compound, space group, functional, remark, formation energy [eV/atom]
In4BSb5, Imm2, PET-OMAD-S (machine-learned potential), -, 0.11
YSc5Se3S3, Cm, r2SCAN+rVV10, -, -2.07
LaBi2O4Br, P4/mmm, MACE-MPA-0 (machine-learned potential), -, -2.13
Sc4In3N7, R3m, r2SCAN+SOC, doubtful: it includes the strain energy of another functional's geometry, -1.20